{"compound": "TaLuO₄", "space_group": "I4₁/a, No. 88", "system": "at 20 GPa", "method": "DFT (r2SCAN)", "theoretical direct gap Eg,dir [eV]": 4.771}
{"compound": "AlYB₂O₆", "space_group": "R3̄, No. 148", "method": "hybrid DFT (HSE06)", "theoretical direct gap Eg,dir [eV]": 7.529}
{"compound": "NaSrRhF6", "space_group": "P312", "system": "+2.4% biaxial strain in the (0001) plane, other dimensions held", "method": "DFT (r2SCAN)", "theoretical direct gap Eg,dir [eV]": 2.632}
{"compound": "CdSe", "space_group": "P6₃/mmc, No. 194", "experiment": "CdSe (P63mc): band gap 1.74 eV (300 K)", "method": "hybrid DFT (HSE06)", "theoretical direct gap Eg,dir [eV]": 1.357}